First-principles data

Compound; Symmetry; System; Functional; Near-Fermi-level density of states (DOS, window half-width ≈ 0.4 eV) [states/eV per atom]
In2AlP2Sb; I4mm; neutral Sb-on-P antisite (next to 5 In), 30-atom cell; r2SCAN+D3(BJ)+SOC; 0.266